Within r2SCAN, the Pb$_\text{Ta}$ defect in SnTa$_{2}$ (space group I4/mmm) (1 in 18) is found to have a substitution energy of 2.68 eV.
The In$_\text{Ag}$ defect in Ag$_{3}$Pt (space group Pm$\bar{3}$m) (1 in 24) was studied in HSE06, where its substitution energy equals -1.35 eV.
Within mBEEF, the P$_\text{Ge}$ defect (site 1 of 5) in Sn$_{5}$Ge$_{5}$Si$_{2}$ (space group P3m1) (1 in 15) (remark: doubtful: it includes the strain energy of another functional's geometry) is found to have a substitution energy of 0.36 eV.
Within HSE06, Sb substituting for As (site 1 of 2) in Sc8GeAs5 (space group I-4) (1 in 10) is found to have a substitution energy of 0.95 eV.
Within r2SCAN, the Al$_\text{Ge}$ defect in Rh$_{5}$Mg$_{2}$B$_{2}$Ge (space group P4/mbm) (1 in 4) is found to have a substitution energy of -0.94 eV.
The Na$_\text{Zr}$ defect in Zr$_{2}$Ti$_{4}$C$_{5}$ (space group C2/m) (1 in 6) was studied in HSE06 (remark: doubtful: it includes the strain energy of another functional's geometry), where its substitution energy equals 4.12 eV.
Within r2SCAN+SOC, the Hg$_\text{Al}$ defect (next to 4 As) in Al$_{4}$Ga$_{2}$N$_{3}$As$_{3}$ (space group P3m1) (1 in 12) is found to have a substitution energy of 1.73 eV.
The In$_\text{Zn}$ defect (3-fold site) in ZnCdSiO$_{4}$ (space group Cm) (1 in 4) was studied in r2SCAN, where its substitution energy equals 1.50 eV.
Within HSE06, the Sb$_\text{Ge}$ defect (site 1 of 4) in Sn$_{2}$Si$_{5}$Ge$_{7}$ (space group I$\bar{4}$m2) (1 in 14) (remark: doubtful: it includes the strain energy of another functional's geometry) is found to have a substitution energy of 1.07 eV.
The Sb$_\text{P}$ defect (site 1 of 2) in Al$_{3}$PAs$_{2}$ (space group Pm) (1 in 8) was studied in r2SCAN+D3(BJ)+SOC, where its substitution energy equals 1.27 eV.
Within BEEF-vdW, Au substituting for Fe (next to 8 Fe) in Fe3Al (space group Fm-3m) (1 in 24) (remark: doubtful: it includes the strain energy of another functional's geometry) is found to have a substitution energy of 1.27 eV.
Pb substituting for Sb in Au7AgIn2Sb2 (space group I4/mmm) (1 in 4) was studied in r2SCAN, where its substitution energy equals -0.11 eV.
The Cs$_\text{Rb}$ defect (5-fold site) in Rb$_{2}$SiS$_{3}$ (space group C2/m) (1 in 12) was studied in MS0 (remark: doubtful: it includes the strain energy of another functional's geometry), where its substitution energy equals -0.07 eV.
Within optB88-vdW, the B$_\text{C}$ defect (site 5 of 6) in Mo$_{3}$TiSi$_{2}$C$_{6}$ (space group P3m1) (1 in 24) (remark: doubtful: it includes the strain energy of another functional's geometry) is found to have a substitution energy of 0.56 eV.
Within PBEsol, the Mn$_\text{Ta}$ defect (6-fold site) in Ta$_{4}$Zr$_{2}$C$_{5}$Si (space group Pm) (1 in 8) is found to have a substitution energy of 3.09 eV.
The F$_\text{N}$ defect (next to 4 Hf and 2 W) in W$_{3}$HfN$_{2}$ (space group P4mm) (1 in 8) was studied in PBEsol, where its substitution energy equals 1.23 eV.
Within PBEsol, the W$_\text{Si}$ defect (site 2 of 2) in palladium silicide (space group P31m) (1 in 9) is found to have a substitution energy of 3.28 eV.
Vanadium incorporated on the S sublattice in monazite-type calcium sulfate (1 in 4) was studied in r2SCAN, where its substitution energy equals -0.75 eV.
Within r2SCAN, Y substituting for Hf in HfNb3O6 (space group R-3) (1 in 4) (remark: doubtful: two programs disagree under PBEsol) is found to have a substitution energy of 0.50 eV.
The Nb$_\text{Hf}$ defect in Hf$_{2}$BiNaO$_{6}$ (space group C2/m) (1 in 6) was studied in r2SCAN (remark: doubtful), where its substitution energy equals 2.59 eV.
Ge substituting for Al (4-fold site) in Y2Cu4GaAl3 (space group C222) (1 in 9) was studied in LDA (remark: doubtful: it includes the strain energy of another functional's geometry), where its substitution energy equals 0.02 eV.
The Cd$_\text{Bi}$ defect in NbBiMnO$_{5}$ (space group P1) (1 in 4) was studied in r2SCAN (remark: doubtful: two programs disagree under PBEsol), where its substitution energy equals 0.36 eV.
Within HSE06, the Au$_\text{Ir}$ defect in IrLaCaSr$_{2}$ (space group P4/mmm) (1 in 6) is found to have a substitution energy of -0.43 eV.
P substituting for As in zinc-blende InAs (space group F-43m) (1 in 16) was studied in PET-OMat-S+D3(BJ) (machine-learned potential), where its substitution energy equals -0.01 eV.
Au substituting for Si in Heusler MnCo2Si (space group Fm-3m) (1 in 8) was studied in r2SCAN, where its substitution energy equals 3.40 eV.
Within LDA, the Co$_\text{Ni}$ defect in NiPt$_{3}$Ti$_{4}$Ge$_{4}$ (space group R3m) (1 in 4) (remark: doubtful: it includes the strain energy of another functional's geometry) is found to have a substitution energy of 0.24 eV.
The S$_\text{C}$ defect in alpha-tungsten carbide (1 in 18) was studied in PBEsol, where its substitution energy equals 0.58 eV.
Within BEEF-vdW, the Mg$_\text{In}$ defect (site 2 of 2) in ordered In$_{0.8}$Al$_{0.2}$Sb (space group F222) (1 in 12) is found to have a substitution energy of 0.09 eV.
The Re$_\text{Cr}$ defect (12-fold site) in Cr$_{23}$C$_{6}$ (space group Fm$\bar{3}$m) (1 in 23) was studied in PET-OMat-S (machine-learned potential), where its substitution energy equals 0.55 eV.
The Mg$_\text{In}$ defect (site 1 of 3) in In$_{2}$Pt$_{3}$ (space group P6$_{3}$/mmc) (1 in 16) was studied in r2SCAN+rVV10, where its substitution energy equals -0.24 eV.
Within PBEsol, the Mo$_\text{Au}$ defect in β-AuTi$_{3}$ (space group Pm$\bar{3}$n) (1 in 8) is found to have a substitution energy of 1.80 eV.
The Nb$_\text{Ta}$ defect (site 2 of 2) in ordered Hf$_{0.5}$Zr$_{0.5}$TaSe$_{4}$ (space group Cm) (1 in 4) was studied in r2SCAN+rVV10, where its substitution energy equals -0.13 eV.